{"compound": "orthorhombic EuNi5P3", "space_group": "#63", "system": "151Eu Mössbauer spectrum", "method": "r2SCAN", "europium isomer shift referenced to EuF3 [mm/s]": -8.9, "electric quadrupole interaction parameter eQV_zz for europium [mm/s]": 3.01, "electric field gradient Vzz at Eu [×10²¹ V/m²]": 2.40, "Eu quadrupolar asymmetry parameter ηQ": 0.03}
{"compound": "monoclinic CdInF3", "space_group": "#12", "method": "r2SCAN+rVV10", "volume per atom [Å^3/atom]": 16.3}
{"compound": "monoclinic Y4SnPS2", "space_group": "#10", "method": "r2SCAN", "elastic tensor component C44 [GPa]": 62.8, "elastic tensor component C55 [GPa]": 63.1, "elastic tensor component C66 [GPa]": 54.3, "elastic tensor component C15 [GPa]": -18.2, "elastic tensor component C25 [GPa]": 14.8, "elastic tensor component C35 [GPa]": 4.2}
{"compound": "monoclinic SrBi2", "space_group": "#11", "method": "r2SCAN+rVV10", "bismuth 6s occupation number per atom": 1.9, "mean energy of the filled bismuth 6s states measured from the Fermi level [eV]": -11.00, "bismuth 6p occupation number per atom": 3.7, "mean energy of the filled bismuth 6p states measured from the Fermi level [eV]": -2.55}
{"compound": "Ta6PtGa", "space_group": "Pm-3", "method": "r2SCAN", "total DOS at the Fermi energy calculated with SOC [per eV per atom]": 1.04}
{"compound": "triclinic K2MoCl4F2", "space_group": "#2", "method": "r2SCAN+U", "ΔHf [eV atom⁻¹]": -2.10}
{"compound": "monoclinic La4SbPSe2", "space_group": "#10", "method": "r2SCAN+rVV10", "interband contribution to ε2 at 0.5 eV": 10, "interband contribution to ε2 at 0.75 eV": 4.8, "interband contribution to ε2 at 1 eV": 2.1, "interband contribution to ε2 at 1.25 eV": 1.1, "interband contribution to ε2 at 1.5 eV": 0.75, "interband contribution to ε2 at 2 eV": 2.9}
{"compound": "YMgNi2", "space_group": "Amm2", "method": "r2SCAN", "electric field gradient Vzz at Y [×10²¹ V/m²]": -4.42, "Y quadrupolar asymmetry parameter ηQ": 0.13, "electric field gradient Vzz at Mg [×10²¹ V/m²]": 0.53, "Mg quadrupolar asymmetry parameter ηQ": 0.67, "Mg NQCC (absolute value) [MHz]": 2.55, "position of the highest-frequency peak in the magnesium NQR spectrum [MHz]": 0.712}
{"compound": "trigonal AcMn2O6", "space_group": "#162", "method": "r2SCAN+U", "calculated band gap in the semiconducting spin channel [eV]": 3.42}
{"compound": "trigonal ZrTaAlC", "space_group": "#164", "method": "r2SCAN", "real part of the dielectric function at 633 nm": 4.0, "optical dielectric constant (imaginary part, 633 nm)": 15}
{"compound": "tetragonal TiVMoZn", "space_group": "#99", "method": "r2SCAN", "interband contribution to ε2 at 3 eV": 20, "interband contribution to ε2 at 5 eV": 10}
{"compound": "orthorhombic Na2ZnPo2", "space_group": "#72", "method": "r2SCAN+rVV10", "Zn NQCC (absolute value) [MHz]": 2.05, "position of the highest-frequency peak in the zinc NQR spectrum [MHz]": 0.587, "electric field gradient Vzz at Po [×10²¹ V/m²]": -48.7, "Po quadrupolar asymmetry parameter ηQ": 0.27}